First-principles data

As measured, CaTiO3 (Pnma) has a refractive index of 2.38 (perovskite, at 589 nm, single value) and a size of the birefringence of 0.017 (perovskite, at 589 nm). According to an independent-particle absorption spectrum (r2SCAN, shifted to HSE06's gap), orthorhombic calcium titanate (space group Pnma) (gap: HSE06, wavelength: 589, thickness: 500) has a calculated absorption onset relative to the band gap of 0.05 eV, a refractive index at a wavelength of 589 nm of 2.31 and a 589 nm birefringence of 0.006. According to an independent-particle absorption spectrum (r2SCAN, shifted to HSE06's gap), Al2AsP (space group P-4m2) has a calculated absorption onset relative to the band gap of 1.78 eV, a 589 nm birefringence of 0.008 and a refractive index at a wavelength of 589 nm of 2.96. According to r2SCAN+U, MgV13O18 (space group P1) (gap: own, wavelength: 227, thickness: 500) has a calculated absorption onset relative to the band gap of 0.02 eV, a calculated Kane energy E_P of the lowest direct interband transition of 0.02 eV, a refractive index at a wavelength of 227 nm of 2.22 and a 227 nm birefringence of 0.091. According to an independent-particle absorption spectrum (r2SCAN, shifted to HSE06's gap), SrGa2O4 (space group P21/c) (gap: HSE06, wavelength: 589, thickness: 500) has a calculated absorption onset relative to the band gap of 0.03 eV, a refractive index at a wavelength of 589 nm of 1.76 and a 589 nm birefringence of 0.032.